compound; system; functional; remark; quadrupole coupling C_Q of ¹⁷O [MHz]
a-In-Ga-O (cation ratio In:Ga = 1:1); "O atom (bonded to 3 Ga; 3.03 Å from the defect) at an O vacancy (charge 0; the missing O was bonded to 3 Ga; nearest metals Ga at 1.5 Å, Ga at 1.6 Å, Ga at 2.4 Å, In at 3.4 Å and Ga at 3.4 Å)"; LAK on r2SCAN geometries; "such values missed their lab check; a learned potential made the glass"; 4.93